{"compound": "Hf3Gd4O12", "space_group": "P-1", "method": "DFT (r2SCAN)", "linear pressure coefficient of Eg [meV/GPa]": 4.0, "calculated dE_g/d ln V [eV]": -0.68, "volume dependence of the magnetic moment, ∂ln m/∂ln V": 0.02, "inverse volume compressibility [GPa]": 169}